Calculated properties

* hydroxylated w-ZnO(0001) with a bridging OH coverage of 5.6 nm⁻², O atom (in C2H7GaNO; bonded to H and Ga) of the adsorbed product of the step O-Ga(NMe2)2* + H2O → O-Ga(NMe2)(OH)* + HNMe2 (earlier: Ga(NMe2)3 monomer binds at O-H and loses NMe2 as HNMe2), coverage 0.92 per nm²: r2SCAN+rVV10 (remark: the slab has an unscreened polarization field; the product may have lower forms) bond length O-H 0.96 Å, bond length O-Ga 1.81 Å, height above the adsorbate-free surface's top heavy atom 3.2 Å